Computed values

RhCuAl2 (Fm-3m), Sn_{Al}, 1 in 16 by LDA (remark: doubtful: it includes the strain energy of another functional's geometry) → substitution energy 1.64 eV
SnSi5C6 (C222), B substituting for C (next to 4 Si), 1 in 12 by MS1 (remark: doubtful: it includes the strain energy of another functional's geometry) → substitution energy 1.99 eV
K2MgC2O6 (R-3m), Na_{Mg}, 1 in 4 by r²SCAN → substitution energy 3.58 eV
TaRuRh2 (P4/mmm), Ir_{Ru}, 1 in 8 by PBEsol → substitution energy -0.70 eV
Ca3Pt6PdB2 (C2/m), Al_{Pt}, 1 in 18 by r2SCAN+rVV10+SOC (remark: doubtful: it includes the strain energy of another functional's geometry) → substitution energy 0.41 eV
SrCu2O3 (Cmmm), Ag_{Cu}, 1 in 12 by r2SCAN+SOC (remark: doubtful: it includes the strain energy of another functional's geometry) → substitution energy 1.39 eV
molybdenum monoboride (MoB) (C2/c), Ru_{Mo}, 1 in 14 by HSE06 → substitution energy 0.82 eV
ZrWO4 (I41/amd), Nb substituting for Zr, 1 in 4 by PBEsol → substitution energy 3.06 eV
gamma-titanium aluminide, Mn_{Al}, 1 in 16 by TM (remark: doubtful: it includes the strain energy of another functional's geometry) → substitution energy 0.75 eV
Hf2ZrSe2Te4 (P3m1), Sb_{Se} (next to 3 Zr), 1 in 8 by r²SCAN (remark: doubtful: it includes the strain energy of another functional's geometry) → substitution energy 2.38 eV
WMo3P6As2 (Cm), Te substituting for P (site 2 of 6), 1 in 18 by SOGGA (remark: doubtful: it includes the strain energy of another functional's geometry) → substitution energy 2.39 eV
NbPd5Zn (P4/mmm), Li_{Zn}, 1 in 4 by PBEsol → substitution energy 0.80 eV
layered lithium niobite, Al_{Nb}, 1 in 8 by r²SCAN → substitution energy 2.36 eV
Sc4BiS2 (P2_1/m), As_{Bi}, 1 in 4 by PET-MAD-S 1.6 (machine-learned potential) → substitution energy -1.10 eV
Sb4Te3 (R-3m), Be_{Sb} (6-fold site), 1 in 16 by optB86b-vdW (remark: doubtful: it includes the strain energy of another functional's geometry) → substitution energy 0.21 eV
ZrGe2Si3N8 (Imm2), O_{N} (next to 1 Ge and 3 Si), 1 in 16 by r²SCAN → substitution energy -0.92 eV
Ba7In3O2 (P2/m), La substituting for Ba (site 3 of 4), 1 in 14 by PET-MAD-S 1.6 (machine-learned potential) → substitution energy -0.15 eV
In8P4As3Sb (P3m1), S_{As} (site 3 of 3), 1 in 9 by mBEEF (remark: doubtful: it includes the strain energy of another functional's geometry) → substitution energy 0.28 eV
SnSb2Te4 (R-3m), Ru_{Sb}, 1 in 8 by r2SCAN+rVV10 → substitution energy 0.66 eV
Sn2AsTe (P-3m1), Se substituting for Te (site 2 of 2), 1 in 9 by PBEsol → substitution energy -0.27 eV
FeCoAs (P-62m), Ru_{Fe}, 1 in 9 by r²SCAN (remark: doubtful) → substitution energy -0.30 eV
Nb5Si3 (Fmmm), Bi substituting for Nb (4-fold site), 1 in 20 by rVV10 (remark: doubtful: it includes the strain energy of another functional's geometry) → substitution energy 5.74 eV
CaTlI3, Cd substituting for Tl in a sheet, 1 in 6 by r2SCAN+rVV10 (remark: doubtful: it includes the strain energy of another functional's geometry) → substitution energy 1.35 eV
Pt2Al3 (P-3m1), Zn_{Al} (11-fold site), 1 in 27 by r²SCAN (remark: doubtful) → substitution energy 0.86 eV